Simulation summary

| Compound | Symmetry | Case | Method | Remark | Result | measured |
|---|---|---|---|---|---|---|
| ZnTe | F-43m | - | MS-B86bl | - | computed minimum direct energy gap 1.352 eV | band gap 2.28 eV (cubic, 300 K, direct) |
| intermetallic PtZn7 | Fm-3m | +1.5% (110) biaxial strain | DFT-r2SCAN | doubtful: the k-mesh, or the interpolation on it, may be too coarse | strain energy per atom 3.334 meV per atom; average in-plane normal stress (+ tensile, − compressive) 2.767 GPa | - |
| CrPt2 | Cmcm | - | vdW-DF-cx | - | mean density of states in a window of roughly ±0.2 eV centred on EF 1.296 states/eV per atom; spin polarisation in the vicinity of the Fermi level 63.59 %; largest local magnetic moment (spin contribution) 2.647 μ_B | - |
| InMnGaCl6 (indium manganese gallium chloride) | P312 | (0001)-layered antiferromagnetic order | DFT-HSE06 | doubtful: it includes the strain energy of another functional's geometry | energy difference ΔE with respect to the ferromagnetically initialised state -0.40 meV per Mn atom | - |
| intermetallic RuPtNi4 | C2/m | - | PBEsol+DMFT | - | computed bandgap energy 0.00 eV | - |
| In2CuSb (indium copper antimonide) | Amm2 | - | DFT-PBEsol | - | heat of formation 0.07 eV per atom | - |
| SbSeCl | Cm | - | r²SCAN+D3(BJ) | doubtful: it includes the strain energy of another functional's geometry | total energy with respect to the P21/m-ordered phase -1.482 meV per atom | - |
| YCu2BiO2Se2 | Cmm2 | - | DFT-r2SCAN | - | V/N 16.8 Å³ per atom | - |
| intermetallic Au4AgBi | C2/m | - | DFT-PBEsol | - | V/N 18.9 Å³ per atom | - |
| intermetallic MoCo4Pt | F-43m | under biaxial strain of +3% in the (001) plane, other dimensions fixed | DFT (LDA) | - | computed bandgap energy 0.00 eV | - |
| Hg2Cd6S7Se | P3m1 | +2% (11-20) biaxial strain | DFT-HSE06 | - | cell parameter a 4.242 Å; lattice parameter c 27.89 Å; ρ_calc 5.381 g/cc; mean nearest-neighbor separation 2.577 Å; minimum distance from Cd to its nearest neighbors 2.568 Å; largest Cd–ligand distance in the first coordination shell 2.637 Å | - |
| intermetallic Ir3Au2 | R-3m | - | DFT-r2SCAN | - | heat of formation 0.29 eV per atom | - |